DFT results

r²SCAN gives the oxygen-hafnium pair (O_i–Hf_La) in A-lanthanum oxide (remark: the host may rearrange around Hf_La–O_i(-3)) an ε(−/3−) − Ev of 4.45 eV.